Calculated properties

With MS0, we obtain for Co2O (space group Pnnm, #58) (remark: doubtful: the cell isn't fully relaxed) a density of states within about 0.4 eV of the Fermi level of 0.647 states/eV per atom, a spin polarisation near the Fermi level of -80.47 % and a largest spin moment on one atom of 2.112 μB.

Calculations on Ba3CaTa4Ir4 (space group I4mm) with SG4 yield a density of states within about 0.4 eV of the Fermi level of 0.842 states/eV per atom.

With r2SCAN, we obtain for Zn2In2GaGe (space group P-1, #2) (P-1-type order, 33% pairs of dissimilar atoms) a density of states within about 0.4 eV of the Fermi level of 0.333 states/eV per atom and an energy relative to the P1 order of 4.330 meV/atom.

With PBEsol+SOC, we obtain for Ru3PtPdNi7 (space group Pmmm, #47) a density of states within about 0.4 eV of the Fermi level of 1.750 states/eV per atom.

Calculations on Ti3IrNi3Si5 (space group R3m, #160) (+2% biaxial strain parallel to (0001)) with optB88-vdW yield a density of states within about 0.4 eV of the Fermi level of 0.496 states/eV per atom.

With HSE06, we obtain for Zn5CrNi2O8 (space group P4/mmm) a density of states within about 0.4 eV of the Fermi level of 0.068 states/eV per atom, a spin polarisation near the Fermi level of -34.92 % and a largest spin moment on one atom of 3.199 μB.

With r2SCAN, we obtain for Zr4FeN2 (space group Cmcm, #63) (ferromagnetic) a density of states within about 0.4 eV of the Fermi level of 0.475 states/eV per atom and a spin polarisation near the Fermi level of 6.55 %.

With PBEsol, we obtain for V4CuTe8 (space group F-43m, #216) a density of states within about 0.4 eV of the Fermi level of 0.580 states/eV per atom, a spin polarisation near the Fermi level of 18.75 %, a shear modulus (Hill average) of 24.39 GPa, a Young's modulus (Hill average) of 64.27 GPa, an elastic constant C11 of 93.75 GPa and an elastic constant C12 of 41.23 GPa.

With SCAN+rVV10, we obtain for Be8ZrTa3 (space group Fmmm, #69) a density of states within about 0.4 eV of the Fermi level of 0.350 states/eV per atom.

Calculations on Co5Ni6Al (space group Immm, #71) with HSE03 yield a density of states within about 0.4 eV of the Fermi level of 0.366 states/eV per atom, a spin polarisation near the Fermi level of -41.92 % and a largest spin moment on one atom of 2.267 μB.

Calculations on ReMo3S8 (space group Imm2, #44) with r2SCAN+D3(BJ)-ATM yield a density of states within about 0.4 eV of the Fermi level of 0.254 states/eV per atom.

Calculations on Zr3TaSe8 (space group R-3m, #166) with r2SCAN yield a density of states within about 0.4 eV of the Fermi level of 0.321 states/eV per atom.